Calculated properties

Crystal, Symmetry, Functional, net magnetization [Bohr magnetons per atom]
monoclinic chlorate of potash, -, r²SCAN+rVV10, 0.00
cubic perovskite lithium barium fluoride, -, r²SCAN+rVV10, 0.00
ZnMgNa2H6, No. 14, DFT (r2SCAN), 0.00
Rh2Y, No. 227, DFT (PBE), 0.00
rubidium iodate, No. 160, DFT (r2SCAN), 0.00
lanthanum fluorosulfide, No. 129, r²SCAN+D4, 0.00
magnesium hexafluorozirconate, No. 225, DFT (r2SCAN), 0.00
NaAs2F7, No. 5, DFT (r2SCAN), 0.00
RhThC2, No. 38, DFT (PBEsol), 0.00
SrRhGe, Pnma, DFT (r2SCAN), 0.00
ThOBr2, No. 160, r²SCAN+rVV10, 0.00
ZnCdO2, No. 122, r²SCAN+rVV10, 0.00
Cu2Lu2Li2P3, No. 164, DFT (r2SCAN), 0.00
NaVTeO6, P-421m, r²SCAN+U, 0.00
ilmenite-type MgSnO3, R-3, r²SCAN+rVV10, 0.00
CoLaBN, No. 129, DFT (r2SCAN), 0.00
Ga3CuS5, No. 5, DFT (r2SCAN), 0.00
Ta2HgO6, No. 162, r²SCAN+rVV10, 0.00
PtAcSi, No. 129, r²SCAN+rVV10, 0.00
beta-lithium gallate, -, r²SCAN+rVV10, 0.00
Ta2CAs, No. 194, DFT (r2SCAN), 0.00
RuB2, Pmmn, r²SCAN+rVV10, 0.00
NbPbS2, No. 194, DFT (r2SCAN), 0.00
sodium yttrium sulfide, No. 166, r²SCAN+rVV10, 0.00